CaTi$_{4}$Rh$_{5}$ (space group P4/mmm, tetragonal) by r2SCAN meta-GGA → elongation ratio of the Wulff shape 1, flatness of the equilibrium crystal habit 1.84, Wulff area ratio A$_{hkl}$/A$_{total}$ for the dominant form 42.8 %, weighted surface energy of the Wulff shape 1.30 J m-2, formation energy at a particle size of 5 nm -0.581 eV per atom, sphericity (Wulff construction) 0.85
Lu$_{2}$Ir (space group Pnma, orthorhombic) by r2SCAN+rVV10 → elongation ratio of the Wulff shape 1.06, flatness of the equilibrium crystal habit 1.035, Wulff area ratio A$_{hkl}$/A$_{total}$ for the dominant form 22 %, weighted surface energy of the Wulff shape 1.44 J m-2, formation energy at a particle size of 5 nm -0.562 eV per atom, sphericity (Wulff construction) 0.96
Li5Sn2 (space group R-3m) by r2SCAN meta-GGA → elongation ratio of the Wulff shape 1, flatness of the equilibrium crystal habit 1.09, Wulff area ratio A$_{hkl}$/A$_{total}$ for the dominant form 40 %, weighted surface energy of the Wulff shape 0.611 J m-2, formation energy at a particle size of 5 nm -0.347 eV per atom, sphericity (Wulff construction) 0.93
Li2Ta3N5 (space group C2/m) by r2SCAN meta-GGA → elongation ratio of the Wulff shape 1.06, flatness of the equilibrium crystal habit 1.01, Wulff area ratio A$_{hkl}$/A$_{total}$ for the dominant form 22 %, weighted surface energy of the Wulff shape 1.31 J m-2, formation energy at a particle size of 5 nm -1.186 eV per atom, sphericity (Wulff construction) 0.87
Ti$_{3}$MnCo$_{4}$ (space group R$\bar{3}$m, rhombohedral) by r2SCAN meta-GGA → elongation ratio of the Wulff shape 1, flatness of the equilibrium crystal habit 1, weighted surface energy of the Wulff shape 2.551 J m-2, formation energy at a particle size of 5 nm -0.145 eV per atom, sphericity (Wulff construction) 0.94
Y$_{5}$GeS$_{4}$ (space group I4/m, tetragonal) by r2SCAN+rVV10 → elongation ratio of the Wulff shape 1, flatness of the equilibrium crystal habit 1.01, weighted surface energy of the Wulff shape 0.904 J m-2, formation energy at a particle size of 5 nm -1.938 eV per atom, sphericity (Wulff construction) 0.82
Mn$_{3}$Pd$_{5}$ (space group Cmmm, orthorhombic) by r2SCAN meta-GGA → elongation ratio of the Wulff shape 1.02, flatness of the equilibrium crystal habit 1, weighted surface energy of the Wulff shape 1.639 J m-2, formation energy at a particle size of 5 nm -0.285 eV per atom, sphericity (Wulff construction) 0.94
Al$_{2}$GeTe (space group I$\bar{4}$2d, tetragonal) by r2SCAN+rVV10 → elongation ratio of the Wulff shape 1.07, flatness of the equilibrium crystal habit 1, Wulff area ratio A$_{hkl}$/A$_{total}$ for the dominant form 41 %, weighted surface energy of the Wulff shape 0.84 J m-2, formation energy at a particle size of 5 nm -0.074 eV per atom, sphericity (Wulff construction) 0.95
Y6MnTe2 (space group P-62m) by r2SCAN meta-GGA → elongation ratio of the Wulff shape 1.46, flatness of the equilibrium crystal habit 1, Wulff area ratio A$_{hkl}$/A$_{total}$ for the dominant form 60 %, weighted surface energy of the Wulff shape 0.79 J m-2, formation energy at a particle size of 5 nm -0.532 eV per atom, sphericity (Wulff construction) 0.92
Mn3Al9Si (space group P63/mmc) by r2SCAN meta-GGA → elongation ratio of the Wulff shape 1.059, flatness of the equilibrium crystal habit 1, Wulff area ratio A$_{hkl}$/A$_{total}$ for the dominant form 31 %, weighted surface energy of the Wulff shape 1.47 J m-2, formation energy at a particle size of 5 nm -0.073 eV per atom, sphericity (Wulff construction) 0.97
Zn$_{2}$TeO$_{5}$ (space group C2/c, monoclinic) by r2SCAN meta-GGA → elongation ratio of the Wulff shape 1.146, flatness of the equilibrium crystal habit 1.08, Wulff area ratio A$_{hkl}$/A$_{total}$ for the dominant form 23 %, weighted surface energy of the Wulff shape 1.02 J m-2, formation energy at a particle size of 5 nm -1.279 eV per atom, sphericity (Wulff construction) 0.93
Ba$_{3}$Rh$_{2}$Zn$_{7}$ (space group I4/mmm, tetragonal) by r2SCAN meta-GGA → elongation ratio of the Wulff shape 1, flatness of the equilibrium crystal habit 1.75, Wulff area ratio A$_{hkl}$/A$_{total}$ for the dominant form 45 %, weighted surface energy of the Wulff shape 0.58 J m-2, formation energy at a particle size of 5 nm -0.174 eV per atom, sphericity (Wulff construction) 0.87
Sc$_{3}$In$_{2}$Te$_{6}$ (space group C2/m, monoclinic) by r2SCAN meta-GGA → elongation ratio of the Wulff shape 1.04, flatness of the equilibrium crystal habit 2.608, Wulff area ratio A$_{hkl}$/A$_{total}$ for the dominant form 52 %, weighted surface energy of the Wulff shape 0.22 J m-2, formation energy at a particle size of 5 nm -1.002 eV per atom, sphericity (Wulff construction) 0.76
Pt$_{5}$Cd (space group Cmmm, orthorhombic) by r2SCAN+rVV10 → elongation ratio of the Wulff shape 1, flatness of the equilibrium crystal habit 1.01, weighted surface energy of the Wulff shape 2.00 J m-2, formation energy at a particle size of 5 nm 0.076 eV per atom, sphericity (Wulff construction) 0.94
Ho5BeS4 (space group I4/m) by r2SCAN+rVV10 → elongation ratio of the Wulff shape 1.06, flatness of the equilibrium crystal habit 1, weighted surface energy of the Wulff shape 1.04 J m-2, formation energy at a particle size of 5 nm -1.692 eV per atom, sphericity (Wulff construction) 0.84
Bi$_{6}$O$_{5}$F$_{8}$ (space group P2$_{1}$/c, monoclinic) by r2SCAN meta-GGA → elongation ratio of the Wulff shape 1.017, flatness of the equilibrium crystal habit 1.73, Wulff area ratio A$_{hkl}$/A$_{total}$ for the dominant form 25 %, weighted surface energy of the Wulff shape 0.39 J m-2, formation energy at a particle size of 5 nm -2.016 eV per atom
Zr$_{3}$ZnO (space group Cmcm, orthorhombic) by r2SCAN meta-GGA → elongation ratio of the Wulff shape 1.05, flatness of the equilibrium crystal habit 1.09, Wulff area ratio A$_{hkl}$/A$_{total}$ for the dominant form 24 %, weighted surface energy of the Wulff shape 1.76 J m-2, formation energy at a particle size of 5 nm -1.099 eV per atom, sphericity (Wulff construction) 0.96
KTiTaO5 (space group Pnma) by r2SCAN meta-GGA → elongation ratio of the Wulff shape 1.14, flatness of the equilibrium crystal habit 2.22, Wulff area ratio A$_{hkl}$/A$_{total}$ for the dominant form 52 %, weighted surface energy of the Wulff shape 0.57 J m-2, formation energy at a particle size of 5 nm -2.982 eV per atom, sphericity (Wulff construction) 0.79
Na$_{2}$LiRhH$_{4}$ (space group Cmcm, orthorhombic) by r2SCAN meta-GGA → elongation ratio of the Wulff shape 1.16, flatness of the equilibrium crystal habit 1.1, Wulff area ratio A$_{hkl}$/A$_{total}$ for the dominant form 36 %, weighted surface energy of the Wulff shape 0.35 J m-2, formation energy at a particle size of 5 nm -0.330 eV per atom, sphericity (Wulff construction) 0.86
germanium(II) oxide (GeO) (space group P2$_{1}$2$_{1}$2$_{1}$, orthorhombic) by r2SCAN meta-GGA → elongation ratio of the Wulff shape 1.08, flatness of the equilibrium crystal habit 1.19, Wulff area ratio A$_{hkl}$/A$_{total}$ for the dominant form 34 %, weighted surface energy of the Wulff shape 0.31 J m-2, formation energy at a particle size of 5 nm -1.133 eV per atom, sphericity (Wulff construction) 0.89
HfAu$_{2}$ (space group I4/mmm, tetragonal) by r2SCAN meta-GGA → elongation ratio of the Wulff shape 1.27, flatness of the equilibrium crystal habit 1, Wulff area ratio A$_{hkl}$/A$_{total}$ for the dominant form 54 %, weighted surface energy of the Wulff shape 1.409 J m-2, formation energy at a particle size of 5 nm -0.382 eV per atom, sphericity (Wulff construction) 0.91
Ag$_{2}$Te$_{2}$S (space group C2/m, monoclinic) by r2SCAN+rVV10 → elongation ratio of the Wulff shape 1.14, flatness of the equilibrium crystal habit 1.02, Wulff area ratio A$_{hkl}$/A$_{total}$ for the dominant form 38 %, weighted surface energy of the Wulff shape 0.357 J m-2, formation energy at a particle size of 5 nm 0.083 eV per atom, sphericity (Wulff construction) 0.92
Zn$_{3}$BeTe$_{4}$ (space group P$\bar{4}$3m, cubic) by r2SCAN+rVV10 → elongation ratio of the Wulff shape 1, flatness of the equilibrium crystal habit 1, Wulff area ratio A$_{hkl}$/A$_{total}$ for the dominant form 99 %, weighted surface energy of the Wulff shape 0.46 J m-2, formation energy at a particle size of 5 nm -0.402 eV per atom, sphericity (Wulff construction) 0.906
LiHf$_{3}$S$_{6}$ (space group P$\bar{3}$m1, trigonal) by rev-vdW-DF2 → elongation ratio of the Wulff shape 1, flatness of the equilibrium crystal habit 4.3, Wulff area ratio A$_{hkl}$/A$_{total}$ for the dominant form 66 %, weighted surface energy of the Wulff shape 0.38 J m-2, formation energy at a particle size of 5 nm -1.545 eV per atom, sphericity (Wulff construction) 0.66
Y$_{5}$InSe$_{4}$ (space group I4/m, tetragonal) by r2SCAN+rVV10 → elongation ratio of the Wulff shape 1.01, flatness of the equilibrium crystal habit 1, weighted surface energy of the Wulff shape 0.79 J m-2, formation energy at a particle size of 5 nm -1.594 eV per atom, sphericity (Wulff construction) 0.83, area fraction of {001} facets in the Wulff shape 32.6 %
Hf$_{3}$V$_{2}$Ge$_{3}$ (space group P6$_{3}$/mcm, hexagonal) by r2SCAN+rVV10 → elongation ratio of the Wulff shape 1.02, flatness of the equilibrium crystal habit 1, Wulff area ratio A$_{hkl}$/A$_{total}$ for the dominant form 45 %, weighted surface energy of the Wulff shape 2.22 J m-2, formation energy at a particle size of 5 nm -0.429 eV per atom, sphericity (Wulff construction) 0.95
platinum cobaltate (CoPtO$_{2}$) (space group R$\bar{3}$m, rhombohedral) by r2SCAN+rVV10 → elongation ratio of the Wulff shape 1.53, flatness of the equilibrium crystal habit 1, Wulff area ratio A$_{hkl}$/A$_{total}$ for the dominant form 71 %, weighted surface energy of the Wulff shape 2.169 J m-2, formation energy at a particle size of 5 nm -0.932 eV per atom, sphericity (Wulff construction) 0.88
In$_{4}$As$_{3}$Se (space group I$\bar{4}$2m, tetragonal) by r2SCAN+rVV10 → elongation ratio of the Wulff shape 1.08, flatness of the equilibrium crystal habit 1, Wulff area ratio A$_{hkl}$/A$_{total}$ for the dominant form 33 %, weighted surface energy of the Wulff shape 0.46 J m-2, formation energy at a particle size of 5 nm -0.222 eV per atom, sphericity (Wulff construction) 0.95
PdGeTe$_{4}$ (space group P2/m, monoclinic) by r2SCAN+rVV10 → elongation ratio of the Wulff shape 1, flatness of the equilibrium crystal habit 1.54, Wulff area ratio A$_{hkl}$/A$_{total}$ for the dominant form 34 %, weighted surface energy of the Wulff shape 0.43 J m-2, formation energy at a particle size of 5 nm -0.081 eV per atom, sphericity (Wulff construction) 0.89
Cd$_{3}$ZnTe$_{4}$ (space group I$\bar{4}$2m, tetragonal) by r2SCAN+rVV10 → elongation ratio of the Wulff shape 1, flatness of the equilibrium crystal habit 1.009, Wulff area ratio A$_{hkl}$/A$_{total}$ for the dominant form 65 %, weighted surface energy of the Wulff shape 0.39 J m-2, formation energy at a particle size of 5 nm -0.412 eV per atom, sphericity (Wulff construction) 0.91
L21 ScNi$_{2}$Al by r2SCAN+rVV10 → elongation ratio of the Wulff shape 1, flatness of the equilibrium crystal habit 1, weighted surface energy of the Wulff shape 1.871 J m-2, formation energy at a particle size of 5 nm -0.412 eV per atom, sphericity (Wulff construction) 0.92
La$_{5}$Ir$_{2}$O$_{12}$ (space group C2/m, monoclinic) by r2SCAN meta-GGA → elongation ratio of the Wulff shape 1.095, flatness of the equilibrium crystal habit 1.3, Wulff area ratio A$_{hkl}$/A$_{total}$ for the dominant form 45 %, weighted surface energy of the Wulff shape 0.99 J m-2, formation energy at a particle size of 5 nm -2.682 eV per atom, sphericity (Wulff construction) 0.90